Computed values

Formula, Method, Work of separation W_sep [J m-2], Shortest interatomic distance across the interface [angstrom], Dipole-induced potential shift at the interface [eV]
film of orthorhombic Bi2S3(100) on monoclinic Cu2GeSe3(010), r2SCAN+rVV10, 0.44, 2.27, -0.09
P41212 TeO2(101) on Fm-3m CdO(100), r2SCAN+rVV10, 0.76, 2.09, 0.57